{"compound": "Cu2SiSe4", "space_group": "No. 121", "system": "Br(Se), 1 in 20", "method": "r2SCAN", "density of states within about 0.4 eV of the Fermi level [states/eV per atom]": 0.672}
{"compound": "Ti15VMo8Co8", "space_group": "No. 216", "method": "LDA", "density of states within about 0.4 eV of the Fermi level [states/eV per atom]": 0.905}
{"compound": "CoPt4Ni3", "space_group": "C2/m", "method": "r2SCAN", "density of states within about 0.4 eV of the Fermi level [states/eV per atom]": 0.716, "spin polarisation near the Fermi level [%]": -51.65, "largest spin moment on one atom [μB]": 2.104}
{"compound": "SrLa5Ag6(100) surface", "space_group": "No. 65", "system": "8.0 Å film", "method": "HSE06", "work function [eV]": 2.85}
{"compound": "Rb2NbVO2I8", "space_group": "P-1", "method": "HSE06+D3(BJ)", "calculated band gap [eV]": 0.00}
{"compound": "ordered Mg0.4Zn0.6S0.8Se0.2(100) surface", "space_group": "No. 119", "system": "5.8 Å film", "method": "r2SCAN", "ionization energy [eV]": 5.97}
{"compound": "Ga5N2As2Sb(11-20) surface", "space_group": "No. 160", "system": "3.7 Å film", "method": "WC", "calculated band gap [eV]": 1.71}
{"compound": "TaPd3", "space_group": "No. 11", "method": "r2SCAN", "lattice constant a [Å]": 4.860, "lattice constant b [Å]": 5.496, "lattice constant c [Å]": 9.265}
{"compound": "Ag5CuAu", "space_group": "No. 10", "method": "EAM (force field)", "volume [Å³/atom]": 16.4}
{"compound": "SrScSb", "space_group": "No. 129", "method": "optB88-vdW", "density of states within about 0.4 eV of the Fermi level [states/eV per atom]": 1.122}
{"compound": "Zn2SiF8(001) surface", "space_group": "No. 12", "system": "8.5 Å film", "method": "PBEsol", "surface energy [J/m2]": 0.13}
{"compound": "Sr2CaIr", "space_group": "No. 62", "system": "Fe(Ir), 1 in 8", "method": "r2SCAN+rVV10", "substitution energy [eV]": 2.35}
{"compound": "Sc8Ta(001) surface", "space_group": "No. 139", "system": "4.5 Å film", "method": "HSE06", "work function [eV]": 2.93}
{"compound": "ordered In0.25Al0.625Ga0.125Te0.5S0.5", "space_group": "No. 8", "method": "r2SCAN+D3(BJ)", "energy of mixing from InGa3Te2S2 and InAl3Te2S2 in the P3m1 structure [meV/atom]": 2.552}
{"compound": "AgMnSe2(11-20) surface", "space_group": "No. 164", "system": "7.5 Å film", "method": "r2SCAN+rVV10", "calculated band gap [eV]": 0.00}
{"compound": "Sc2MnS4", "space_group": "C2/m", "system": "Fe substituting for Mn, 1 in 4", "method": "r2SCAN", "lattice constant a [Å]": 13.47, "lattice constant b [Å]": 3.676, "lattice constant c [Å]": 6.410, "mean distance from the doped site to its 6 nearest neighbours [Å]": 2.546, "change in volume per atom [%]": -1.032}